DFT results

With PET-OMAD-S (machine-learned potential), we obtain for IrGa₂ (space group Fm-3m) a Voigt–Reuss–Hill shear modulus of 30.29 GPa, a modulus of elasticity (Hill average) of 84.64 GPa, a C11 of 172.6 GPa, a C12 of 120.0 GPa, a C44 of 33.29 GPa and a νH of 0.397.